Q: What does rev-vdW-DF2//r²SCAN+rVV10 give for MoCl5 adsorbed on a full inhibitor layer of bis(dimethylamino)dimethylsilane (bound by SiMe2(NMe2)2 + H* → SiC4H12N* + C2H7N; 2.0 per nm²) on β-Si3N4(0001) with 6.0 OH and 6.0 NH per nm² (1.50 nm² cell) (remark: not checked against measurements; the slab has a lower form)?
A: The adsorption energy for molecular (undissociated) adsorption, negative if favorable is -0.60 eV.

Task: estimate the rev-vdW-DF2//r²SCAN+rVV10 result for dichlorobis(cyclopentadienyl)hafnium adsorbed on a full inhibitor layer of aniline (bound by aniline → C6H6N* + ½ H2; 2.7 per nm²), less one molecule per cell, on clean W(110) surface (surface cell area 1.48 nm²) (remark: not checked against measurements).
Answer: adsorption energy for molecular (undissociated) adsorption, negative if favorable -1.23 eV

Q: What does ωB97M-V//r²SCAN+rVV10 give for H2O adsorbed on a full inhibitor layer of butanoic acid (bound by nPrCOOH + OH* → C4H7O2* + H2O; 3.4 per nm²) on amorphous SiO2 with 4.1 OH per nm² (1.45 nm² cell) (remark: r2SCAN+rVV10 missed its lab check on layers' densities and losses; one patch of a glass that a learned potential made; the slab has a lower form)?
A: The adsorption energy for molecular (undissociated) adsorption, negative if favorable is -0.51 eV.

Q: What does rev-vdW-DF2//r²SCAN+rVV10 give for MoCl5 adsorbed on a full inhibitor layer of CF3C2H4SH (bound by CF3C2H4SH → C3H4SF3* + ½ H2; 5.6 per nm²), less one molecule per cell, on clean (100) surface of TiN (surface cell area 1.78 nm²) (remark: not checked against measurements; its electronic state is in doubt)?
A: The adsorption energy for molecular (undissociated) adsorption, negative if favorable is -0.41 eV.

Q: What does r²SCAN+rVV10 give for (cyclopentadienyl)indium adsorbed on a full inhibitor layer of (dimethylamino)trimethylsilane (bound by SiMe3(NMe2) → SiC5H14N* + ½ H2; 2.0 per nm²), less one molecule per cell, on clean Mo(110) surface (surface cell area 1.54 nm²) (remark: not checked against measurements)?
A: The adsorption energy for molecular (undissociated) adsorption, negative if favorable is -2.44 eV.

Task: estimate the optB88-vdW//r²SCAN+rVV10 result for bis(cyclopentadienyl)dimethylhafnium adsorbed on a full inhibitor layer of acetylacetone (enol) (bound by Hacac → C5H7O2* + ½ H2; 2.7 per nm²), less one molecule per cell, on clean Cu(111) surface (surface cell area 1.48 nm²) (remark: not checked against measurements).
Answer: adsorption energy for molecular (undissociated) adsorption, negative if favorable -1.14 eV

Task: estimate the ωB97M-V//r²SCAN+rVV10 result for H2O adsorbed on a full inhibitor layer of butyltrihydroxysilane (bound by Si(nBu)(OH)3 + OH* → SiC4H11O3* + H2O; 4.2 per nm²) on amorphous HfO2 film surface with an areal OH density of 6.7/nm² (surface cell area 1.19 nm²) (remark: r2SCAN+rVV10 missed its lab check on layers' densities and losses; one patch of a glass that a learned potential made; the reference surface relaxed to a lower form).
Answer: adsorption energy for molecular (undissociated) adsorption, negative if favorable -0.85 eV

Q: What does rev-vdW-DF2//r²SCAN+rVV10 give for tricarbonyl(trimethylenemethane)ruthenium adsorbed on a full inhibitor layer of 1-hexene (bound by BuCHCH2 → C6H11* + ½ H2; 4.4 per nm²), less one molecule per cell, on clean Ru(0001) surface (surface cell area 1.57 nm²) (remark: not checked against measurements; it binds more strongly between the inhibitors)?
A: The adsorption energy for molecular (undissociated) adsorption, negative if favorable is -0.63 eV.

Q: What does ωB97M-V//r²SCAN+rVV10 give for MoO2Cl2 adsorbed on a full inhibitor layer of (dimethylamino)dimethyl(3,3,3-trifluoropropyl)silane (bound by SiMe2(C2H4CF3)(NMe2) + H* → SiC5H10F3* + C2H7N; 1.8 per nm²), less one molecule per cell, on amorphous Al2O3 film surface with an areal OH density of 7.2/nm² (surface cell area 1.11 nm²) (remark: not checked against measurements; one patch of a glass that a learned potential made; the slab has a lower form)?
A: The adsorption energy for molecular (undissociated) adsorption, negative if favorable is -1.45 eV.

Task: estimate the rev-vdW-DF2//r²SCAN+rVV10 result for H2O adsorbed on a full inhibitor layer of butanethiol (bound by BuSH + OH* → C4H9S* + H2O; 4.1 per nm²) on amorphous MoO3 with 4.1 OH per nm² (a model of molybdenum's native oxide) (1.46 nm² cell) (remark: r2SCAN+rVV10 missed its lab check on layers' densities and losses; one patch of a glass that a learned potential made).
Answer: adsorption energy for molecular (undissociated) adsorption, negative if favorable -0.43 eV